Calculated properties

crystal, space group, theory, result
La3In2Al intermetallic, P-3m1, r2SCAN, elastic constant C11 99.0 GPa; elastic constant C12 34.4 GPa; elastic constant C13 22.1 GPa; elastic constant C33 111 GPa; elastic constant C44 21.5 GPa; elastic constant C14 -15.4 GPa
elpasolite-type K2LiFeF6, Fm-3m, r²SCAN+U, elastic constant C11 82.7 GPa; elastic constant C12 41.0 GPa; elastic constant C44 39.2 GPa
ordered W0.875Mo0.125, R-3m, r2SCAN, elastic constant C11 516 GPa; elastic constant C12 208 GPa; elastic constant C13 219 GPa; elastic constant C33 507 GPa; elastic constant C44 164 GPa; elastic constant C14 15.6 GPa
palladium(II) fluoride (PdF2), Pa-3, r2SCAN, elastic constant C11 149 GPa; elastic constant C12 101 GPa; elastic constant C44 45.7 GPa
MgAu2In2 intermetallic, Pmmn, r2SCAN, elastic constant C44 34.4 GPa; elastic constant C55 34.1 GPa; elastic constant C66 17.4 GPa
NaCaB5O6(OH)6·5H2O, P-1, r²SCAN+rVV10, elastic constant C44 19.3 GPa; elastic constant C55 14.5 GPa; elastic constant C66 13.7 GPa; elastic constant C14 1.0 GPa; elastic constant C15 0.8 GPa; elastic constant C16 2.9 GPa
Li4Ca2MgSi2N6, C2/m, r2SCAN, elastic constant C44 104 GPa; elastic constant C55 112 GPa; elastic constant C66 88.3 GPa; elastic constant C15 51.4 GPa; elastic constant C25 -16.0 GPa; elastic constant C35 38.3 GPa
Pd2ZnIn2, Immm, r2SCAN, elastic constant C44 30.7 GPa; elastic constant C55 24.7 GPa; elastic constant C66 47.8 GPa
barium strontium uranium oxide (BaSr4U3O14), Cmce, r2SCAN, elastic constant C44 60.9 GPa; elastic constant C55 49.8 GPa; elastic constant C66 54.1 GPa
potassium diuranate (K2U2O7), P2_1/c, r2SCAN, elastic constant C44 33.5 GPa; elastic constant C55 34.8 GPa; elastic constant C66 39.9 GPa; elastic constant C15 -8.6 GPa; elastic constant C25 -23.9 GPa; elastic constant C35 -21.4 GPa
C18H20MnN4O8, P-1, r²SCAN+rVV10, elastic constant C45 6.5 GPa; elastic constant C46 0.6 GPa; elastic constant C56 -3.5 GPa
Sc5SbTe4, Immm, r²SCAN+rVV10, elastic constant C44 20.9 GPa; elastic constant C55 74.2 GPa; elastic constant C66 21.4 GPa
K2NiF4-type dicalcium silicate, -, r2SCAN, elastic constant C11 291 GPa; elastic constant C12 98.2 GPa; elastic constant C13 114 GPa; elastic constant C33 318 GPa; elastic constant C44 111 GPa; elastic constant C66 154 GPa
Y4Fe3B6, C2/m, r2SCAN, elastic constant C44 3.7 GPa; elastic constant C55 32.2 GPa; elastic constant C66 120 GPa; elastic constant C15 -20.3 GPa; elastic constant C25 1.0 GPa; elastic constant C35 25.7 GPa
Cd(CH4N2S)2(SCN)2·2H2O, P-1, r²SCAN+rVV10, elastic constant C24 -1.6 GPa; elastic constant C25 0.3 GPa; elastic constant C26 -1.7 GPa; elastic constant C34 -5.4 GPa; elastic constant C35 1.3 GPa; elastic constant C36 0.7 GPa
Ca4ScS5, I4/mmm, r2SCAN, elastic constant C11 128 GPa; elastic constant C12 53.3 GPa; elastic constant C13 23.1 GPa; elastic constant C33 152 GPa; elastic constant C44 38.6 GPa; elastic constant C66 66.6 GPa